DFT results

B1WC run on indium vanadate (I41/a), +4.5% [100]/[001] shear strain finished: computed min. direct gap = 3.206 eV
HSE06+D3 run on C7H5As (Pc) finished: computed min. direct gap = 3.736 eV
HSE06 hybrid DFT run on Mg6Cd2Zn4Te3S9 (Pm) finished: computed min. direct gap = 1.443 eV, median photon energy hν for optical transitions = 6.730 eV
SCAN+rVV10 run on Sr4In6O12S (I-43m) finished: computed min. direct gap = 1.921 eV
AM05 run on potassium uranate (Cmmm) finished: computed min. direct gap = 2.104 eV
HSE06 hybrid DFT run on Al4InP2Sb3 (Imm2), +0.75% uniaxial deformation along [001] finished: computed min. direct gap = 1.396 eV, elastic strain energy = 0.312 meV/atom, uniaxial stress (tension positive) = 0.500 GPa
DFT-LDA run on Ga3AlBP5 (R3m) finished: computed min. direct gap = 0.820 eV
r2SCAN meta-GGA run on Hf2Ge2TiO10 (R3m) finished: computed min. direct gap = 1.967 eV